| formula | case | theory | remark | ¹¹⁵In quadrupolar coupling constant C_Q [MHz] |
|---|---|---|---|---|
| amorphous-phase InGaZnO$_{4}$ | In atom (bonded to 6 O; 3.99 Å from the defect) at an O vacancy holding two H (charge 0; as two H on metals; the missing O was bonded to 3 In and 1 Zn; nearest metals In at 2.1 Å, In at 2.3 Å, Zn at 2.3 Å, In at 2.4 Å and Zn at 2.9 Å) | HSE06 on r2SCAN geometries | such values missed their lab check, which had only other elements; a learned potential made the glass; includes a lasting rearrangement of the glass | -202 |